| crystal | space group | functional | crystal density [g/cc] | decomposition energy (negative if stable) [meV per atom] | atomisation energy per atom [eV/atom] | experimental value |
|---|---|---|---|---|---|---|
| CsYCdSe3 | No. 63 | r2SCAN+rVV10 | 5.09 | -7 | 4.04 | density = 5.114 g/cm³ (orthorhombic, 153 K, calculated from X-ray cell) |
| SrZnB2O5 | C2 | r2SCAN | 3.97 | 23 | 5.93 | - |